With r2SCAN, we obtain for CaTiPd6 in P4/mmm a compression modulus of 138 GPa. With r2SCAN, we obtain for SrPd2P2 in I4/mmm a compression modulus of 112 GPa. With r2SCAN+rVV10, we obtain for wurtz-kesterite Li2ZnSnS4 a compression modulus of 44 GPa. Calculations on Ti3GeN2 in P6_3/mmc with r2SCAN yield a compression modulus of 210 GPa. With r2SCAN+rVV10, we obtain for Ag2CdSiS4 in Pc a compression modulus of 63 GPa. Calculations on CoPd2F9 in P-3 with r2SCAN yield a compression modulus of 43 GPa. Calculations on Y2CoIn8 in P4/mmm with r2SCAN yield a compression modulus of 65 GPa. With r2SCAN+rVV10, we obtain for InGa7N8 in Cm a compression modulus of 191 GPa.